Simulation summary

With r²SCAN, we obtain for Fe on the Pt site (FePt) (next to 3 S, 1 Se and 2 Te) in Pt<sub>3</sub>TeS<sub>3</sub>Se<sub>2</sub> [Cm, #8] (1/9 substitution) a density of states within about 0.4 eV of the Fermi level of 0.215 states/eV per atom, a spin polarisation near the Fermi level of -21.02 %, a net spin moment of the cell of 1.026 μB and a largest spin moment on one atom of 1.211 μB.

Calculations on a sheet of WMoTe4 [Cm] (1 layer) with GLLB-SC yield a theoretical smallest direct gap of 1.670 eV.

Calculations on a neutral N interstitial in Zr6CN5 [P2/m] (24-atom cell, from the pure elements) with PET-OMat-S (machine-learned potential) yield a defect formation energy of 2.68 eV.

With rev-vdW-DF2, we obtain for a two-dimensional crystal of Hf<sub>4</sub>TiSnS<sub>12</sub> [P-1, #2] (layer number N = 1) an electron affinity of 6.05 eV.

Calculations on Ga on the Zn site (GaZn) in Mg<sub>3</sub>Zn<sub>2</sub>O<sub>5</sub> [R-3m, #166] (1/8 substitution) with GGA-PBEsol yield a lattice constant a of 3.008 Å, a lattice constant c of 36.82 Å, a mean distance from the doped site to its 6 nearest neighbours of 2.070 Å and a change in volume per atom of 1.228 %.

With rSCAN, we obtain for chalcopyrite MgSnAs<sub>2</sub> [I-42d, #122] (remark: doubtful: it includes the strain energy of another functional's geometry) an energy of formation of -0.42 eV per atom.

Calculations on HfTiZrSe<sub>4</sub>Te<sub>2</sub> [Cm, #8] with r2SCAN+D3(BJ) yield a density of states within about 0.4 eV of the Fermi level of 0.200 states/eV per atom and an energy of mixing from Hf2ZrSe4Te2 and Ti2ZrSe4Te2 in the C2/m structure of 5.173 meV/atom.

With r2SCAN+rVV10, we obtain for the Na<sub>2</sub>LiN<sub>3</sub>O<sub>6</sub>(010) surface [Imm2, #44] (15.4 Å thick) an electron affinity of 2.78 eV.

With MS2, we obtain for a neutral Mn vacancy defect (VMn) in NaMnSb [P4/nmm, #129] (24-atom host supercell, chemical potentials taken from the elemental phases) (remark: doubtful: it includes the strain energy of another functional's geometry) a defect formation energy of 1.36 eV.

Calculations on the PbGe(11-20) surface [R-3m, #166] (5.1 Å thick) with LDA yield a work function of 4.29 eV.

Calculations on Hg on the Ga site (HgGa) in β-GaS (25% Hg-doped) with MS2 (remark: doubtful) yield a net spin moment of the cell of 0.181 μB and a largest spin moment on one atom of 0.110 μB.

With r²SCAN, we obtain for the Ni<sub>3</sub>Sn<sub>4</sub>(001) surface [C2/m, #12] (10.0 Å thick) a surface energy of 0.98 J/m².